[RPBE on rescaled r2SCAN geometries] Ti (space group P6_3/mmc), freestanding [10-10]-oriented nanowire, 0.42 nm in diameter,, periodic cell containing 4 atoms: N(EF) = 1.91 states/(eV atom)
[GGA-PBEsol] antipolar orthorhombic (Pbca) ZrO2 doped with 3.12 cat.% Zn, charge-compensated by oxygen vacancies on 1.56% of the O sites, in-plane cell vectors of the polar phase's (001) plane scaled by +2% biaxial strain, own orientation of lowest energy, one special quasi-random Zr31ZnO63 cell (remark: not checked against measurements): smallest pseudocubic lattice constant = 4.941 angstrom, middle pseudocubic lattice parameter = 5.150 angstrom, longest edge of the pseudocubic cell = 5.356 angstrom